Computed values

r2SCAN+rVV10 gives CsLaCdTe3 (#63) a mean Bader charge (Cs) of 0.79 e, a mean Bader charge (La) of 1.75 e, a mean Bader charge (Cd) of 0.48 e and a mean Bader charge (Te) of -1.00 e. r2SCAN+rVV10 predicts that Cs5GeP3 (#62) has a mean Bader charge (Cs) of 0.70 e, a mean Bader charge (Ge) of 0.40 e and a mean Bader charge (P) of -1.30 e. r2SCAN predicts that NbVNiIr (#47) has a mean Bader charge (Nb) of 1.06 e, a mean Bader charge (V) of 0.97 e, a mean Bader charge (Ni) of -0.51 e and a mean Bader charge (Ir) of -1.51 e. r2SCAN gives Ca2PtH4 (#59) a mean Bader charge (Ca) of 1.47 e, a mean Bader charge (Pt) of -1.21 e and a mean Bader charge (H) of -0.43 e. r2SCAN+rVV10 predicts that Rb2Mn2C12O12·2H2O (#14) has a mean Bader charge (Rb) of 0.89 e, a mean Bader charge (Mn) of 1.61 e, a mean Bader charge (H) of 0.62 e, a mean Bader charge (C) of 0.87 e and a mean Bader charge (O) of -1.28 e. r2SCAN predicts that CrFe14Si (#65) has a mean Bader charge (Cr) of 0.54 e, a mean Bader charge (Fe) of -0.01 e and a mean Bader charge (Si) of -0.40 e. r2SCAN predicts that Pd2Pt6B (#225) has a mean Bader charge (Pd) of 0.17 e, a mean Bader charge (Pt) of -0.16 e and a mean Bader charge (B) of 0.59 e. r2SCAN+rVV10 gives Th2AsI2 (#164) a mean Bader charge (Th) of 1.70 e, a mean Bader charge (As) of -2.02 e and a mean Bader charge (I) of -0.69 e. r2SCAN gives MoCr2Ir5 (#42) a mean Bader charge (Mo) of 1.04 e, a mean Bader charge (Cr) of 1.00 e and a mean Bader charge (Ir) of -0.61 e. r2SCAN+rVV10 predicts that Tl2CeCu2Se4 (#12) has a mean Bader charge (Tl) of 0.57 e, a mean Bader charge (Ce) of 1.79 e, a mean Bader charge (Cu) of 0.37 e and a mean Bader charge (Se) of -0.92 e. r2SCAN predicts that V6SiC3 (#11) has a mean Bader charge (V) of 1.12 e, a mean Bader charge (Si) of -1.21 e and a mean Bader charge (C) of -1.83 e. r2SCAN predicts that Hf4Co3Rh (#166) has a mean Bader charge (Hf) of 1.43 e, a mean Bader charge (Co) of -1.25 e and a mean Bader charge (Rh) of -2.00 e. r2SCAN gives Nb3Ru5B2 (#127) a mean Bader charge (Nb) of 1.31 e, a mean Bader charge (Ru) of -0.68 e and a mean Bader charge (B) of -0.27 e. r2SCAN+U+rVV10 predicts that Fr2NiCl4 (#139) has a mean Bader charge (Fr) of 0.87 e, a mean Bader charge (Ni) of 1.19 e and a mean Bader charge (Cl) of -0.73 e. r2SCAN gives Lu6FeSb2 (#189) a mean Bader charge (Lu) of 1.16 e, a mean Bader charge (Fe) of -2.79 e and a mean Bader charge (Sb) of -2.07 e. r2SCAN+U predicts that BaMoF5 (#15) has a mean Bader charge (Ba) of 1.76 e, a mean Bader charge (Mo) of 2.19 e and a mean Bader charge (F) of -0.79 e. r2SCAN+U gives CeUBr2Cl4 (Pm) a mean Bader charge (Ce) of 2.09 e, a mean Bader charge (U) of 2.12 e, a mean Bader charge (Br) of -0.67 e and a mean Bader charge (Cl) of -0.72 e. r2SCAN gives Sc6MgSb2 (#189) a mean Bader charge (Sc) of 1.03 e, a mean Bader charge (Mg) of -1.79 e and a mean Bader charge (Sb) of -2.20 e. r2SCAN+rVV10 predicts that VCl5 (#2) has a mean Bader charge (V) of 1.97 e and a mean Bader charge (Cl) of -0.39 e. r2SCAN+U predicts that Ba4Cu6F19 (I23) has a mean Bader charge (Ba) of 1.74 e, a mean Bader charge (Cu) of 1.33 e and a mean Bader charge (F) of -0.79 e. r2SCAN gives LaAg8Ga4 (#139) a mean Bader charge (La) of 1.56 e, a mean Bader charge (Ag) of -0.23 e and a mean Bader charge (Ga) of 0.08 e. r2SCAN predicts that Li4PtGeO6 (#5) has a mean Bader charge (Li) of 0.90 e, a mean Bader charge (Pt) of 1.52 e, a mean Bader charge (Ge) of 2.46 e and a mean Bader charge (O) of -1.27 e. r2SCAN+rVV10 predicts that Sr2BiAlTe5 (#36) has a mean Bader charge (Sr) of 1.50 e, a mean Bader charge (Bi) of 0.84 e, a mean Bader charge (Al) of 1.95 e and a mean Bader charge (Te) of -1.16 e. r2SCAN+U+rVV10 gives TlCu2RuCl8 (#2) a mean Bader charge (Tl) of 0.81 e, a mean Bader charge (Cu) of 0.82 e, a mean Bader charge (Ru) of 1.40 e and a mean Bader charge (Cl) of -0.48 e.